| compound | symmetry | case | functional | result |
|---|---|---|---|---|
| Sc2AsSe | #194 | - | PET-OMAD-S (machine-learned potential) | c44 70.47 GPa; Poisson's ratio (Hill) 0.249 |
| ZnBi2F12 | - | oxygen substitutional on fluorine (site 2 of 6) in a sheet, 2.78% O-doped | DFT (LDA) | EA 9.35 eV |